DFT results

crystal & symmetry & case & functional & ΔE_H* (anion site) [eV] \\
\hline
triclinic V₄Si₄O₁₃ (001) & P1̄ & - & r2SCAN+U & -0.15 \\
monoclinic ThCe₂PbGe₄O₁₆ (010) & C2 & on: anion & r²SCAN & -2.04 \\
trigonal Mn₃Si₂O₂₅P₆ (0001) & P3̄1c & on: anion & r2SCAN+U & -3.21 \\
monoclinic MoMgLa₂O₆ (112̄) & P2₁/c & on: anion & r2SCAN+U & -0.72 \\